DFT results

formula; system; theory; remark; equilibrium trap charge state with E_F at E_v of a-HfO2 [e]; stable defect charge for the Fermi level at the bottom of the conduction band of amorphous HfO2 [e]
interstitial O near the interface of amorphous HfO2 on amorphous SiO2; 1.0 Å into the amorphous HfO2 from interface 2, bonded to 2 Hf + 1 O at charge +2, bonded to 2 Hf + 1 Si at charge -2; r2SCAN; "one site in one model; shallow levels aren't counted; the defect moves or rebonds away from this site"; 2; -2